Task: estimate the r2SCAN+rVV10 result for a Cl atom (in AlClHO; bonded to Al; accepting an H bond from O) of the adsorbed product of the step O-AlCl2* + H2O → O-AlCl(OH)* + HCl (earlier: AlCl3 monomer binds at O-H and loses Cl as HCl) on hydroxylated h-La2O3(0001) with 10.0 OH nm⁻² (coverage 0.83 per nm²) (remark: one of several forms of this termination; the surface is metastable, as it has a lower form; the product may have lower forms).
Answer: bond distance R(Cl–Al) 2.20 Å, accepted H-bond length (H···acceptor, O donor) 2.56 Å and z − z(top heavy atom of the adsorbate-free surface) 2.2 Å